Computed values

With rev-vdW-DF2//r2SCAN+rVV10, we obtain for the etch step HCl(g) → Cl (on 1 Si) + H (on 1 N) (HCl splitting its H-Cl bond, starting over Si and N) on pristine (10-10) facet of β-phase Si3N4 (1.32 nm² cell) (remark: not checked against measurements) a pre-reaction adsorption energy (negative = favorable) of -0.63 eV.

Calculations on the reaction Si-H* + GaMe3 → Si-GaMe2* + CH4 (ligand exchange on a hydrogen-ended surface) on Si(111), with one H on each top Si atom (1.15 nm² cell) with HSE06-D3(BJ)//r2SCAN+rVV10 with a CCSD(T) cluster correction (remark: not checked against measurements) yield an adsorption energy prior to reaction (negative values indicate binding) of -0.46 eV, a net energy change from isolated reactants to isolated products of -0.96 eV, an energy of the adsorbed products relative to the separated reactants, prior to desorption of -1.09 eV and a gaseous product desorption energy of 0.14 eV.

Calculations on the etch step (*O)3Si(OH) + H2O(g) → (*O)2Si(OH)2 + *OH (H2O breaking the Si-O back bond) on a-SiO2 with 2.1 OSiMe3/nm² and 2.1 OH/nm² (at the Si that starts bonded to O at 1.60, O at 1.61, O at 1.62 and O at 1.65 Å, whose 1.65 Å bond breaks, 1.45 nm² cell) with RPBE//r2SCAN+rVV10 (remark: not checked against measurements; one patch of a glass that a learned potential made; one site of one small amorphous model) yield a pre-reaction adsorption energy (negative = favorable) of 0.01 eV, a product energy relative to the separated reactants of 0.16 eV and a ΔE_r for the best of the sites examined (separated reactants to product) of 0.12 eV.

With r2SCAN+rVV10, we obtain for the reaction SiH4 → SiH3* + H* (dissociative adsorption) on pristine Mo(110) surface (1.12 nm² cell) (remark: not checked against measurements) an adsorption energy prior to reaction, negative for binding of -2.78 eV, a reaction energy from separated reactants to product of -3.16 eV and an energy of reaction from isolated reactants to product, at the best site identified of -3.23 eV.

Calculations on the reaction AsH2C(CH3)3(g) → AsHC(CH3)3* + H* (dissociative adsorption) at the two atoms of one dimer (bare Ge and bare Ge) on otherwise H-covered Ge(001) with a (2×1) reconstruction (2.56 nm² cell) with r2SCAN+rVV10 (remark: not checked against measurements) yield an adsorption energy prior to reaction, negative for binding of -1.21 eV and a reaction energy from separated reactants to product of -2.09 eV.

Calculations on the etch step *AsH + HBr(g) → Br (on 2 Ga) + *AsH-H (HBr splitting its H-Br bond) on GaAs(100)-(2×2), ending in As dimers with one H each (1.28 nm² cell) with ωB97M-V//r2SCAN+rVV10 (remark: not checked against measurements) yield a pre-reaction adsorption energy, negative for a bound state of -0.33 eV and a reaction energy relative to the separated reactants of -0.91 eV.

Calculations on the etch step CHF3(g) → CHF2 (on 1 O) + F (on 1 Ga) (CHF3 breaking its C-F bond) on bare amorphous InGaZnO4 (1.16 nm² cell) with rev-vdW-DF2//r2SCAN+rVV10 (remark: not checked against measurements; one patch of a glass that a learned potential made) yield a pre-reaction adsorption energy, negative for a bound state of -0.54 eV and a reaction energy relative to the separated reactants of -1.66 eV.

Calculations on the reaction O-H* + InCl3 → O-InCl2* + HCl (first ligand exchange) on hydroxylated rutile SnO2(110) (4.7 terminal OH nm⁻², 4.7 bridging OH nm⁻²) (1.29 nm² cell) with r2SCAN+rVV10 (remark: not checked against measurements; sensitive to the slab's thickness) yield an adsorption energy prior to reaction, negative for binding of -1.85 eV and a reaction energy at the most stable site found, from separated reactants to separated products of -0.67 eV.

Calculations on the ligand transfer F* + SiHCl(CH3)2 → Cl* + SiHF(CH3)2, which hands Cl to a top Al atom (originally bonded to 2 O and 2 F) on amorphous Al2O3 surface with an F coverage of 7.2 nm⁻² (1.11 nm² cell) with RPBE//r2SCAN+rVV10 (remark: not checked against measurements; one patch of a glass that a learned potential made; the surface is metastable, as it has a lower form) yield a pre-reaction adsorption energy, negative for a bound state of -0.05 eV, an energy of reaction between the separated reactants and the separated products of -0.04 eV, a ΔE_rxn (separated reactants → adsorbed products, before desorption) of 0.23 eV and an E_des of the gaseous product of -0.27 eV.

Calculations on the etch step *Hf + *OH + HF(g) → *Hf-F + H2O(g) (HF turning OH into H2O; once the site has reacted with 1 HF) on unmodified (001) face of monoclinic-phase HfO2 (1.06 nm² cell) with r2SCAN+rVV10 (remark: not checked against measurements; the surface is metastable, as it has a lower form) yield a pre-reaction adsorption energy, negative for a bound state of -0.88 eV, an energy of reaction between the separated reactants and the separated products of 1.06 eV, a reaction energy from the separated reactants to the separated products, at the best site found of -0.10 eV and a ΔE_rxn (separated reactants → adsorbed products, before desorption) of -0.87 eV.

Calculations on the etch step (*Ge)(*Si)(*SiCl)GeCl + HCl(g) → (*Ge)(*Si)GeCl2 + *SiHCl (HCl breaking the Ge-Si dimer bond) on Si0.5Ge0.5(100)-(2×1), with one Cl on each dimer atom (at the Ge that starts bonded to Cl at 2.16, Si at 2.41, Si at 2.47 and Ge at 2.44 Å, whose 2.47 Å bond breaks, 1.22 nm² cell) with HSE06-D3(BJ)//r2SCAN+rVV10 with a ωB97M-V cluster correction (remark: not checked against measurements; one random arrangement of the alloy) yield a pre-reaction adsorption energy (negative = favorable) of -0.16 eV and a product energy relative to the separated reactants of 0.04 eV.